Calculated properties

Q: What does r²SCAN give for BaTaN₂ in Cmce?
A: The mean Bader basin volume (Ba) is 26.0 Å³, the mean Bader basin volume (Ta) is 14.9 Å³ and the mean Bader basin volume (N) is 17.1 Å³.

Task: estimate the r²SCAN result for NaTl(BF₄)₂ in P3̄.
Answer: mean Bader basin volume (Na) 8.2 Å³, mean Bader basin volume (Tl) 29.3 Å³, mean Bader basin volume (B) 1.0 Å³ and mean Bader basin volume (F) 16.1 Å³